Calculated properties

Q: What does LAK on r2SCAN geometries give for an O atom (bonded to 2 In, 1 Ga and 1 Zn; 2.36 Å from the defect) at an O vacancy holding one H (charge -1; as H on metal; the missing O was bonded to 2 In and 1 Ga; nearest metals Ga at 1.7 Å, In at 1.8 Å, In at 2.2 Å, Ga at 3.3 Å and Zn at 3.5 Å) in InGaZnO4 quenched into the amorphous state at 3 K ps⁻¹ (remark: such values missed their lab check; a learned potential made the glass; it may ionize in a larger cell; metals trap two of the electrons, and in HSE06 such forms are almost never as stable as charge +1)?
A: The ¹⁷O quadrupole coupling C_Q (eQV_zz/h) is 2.09 MHz.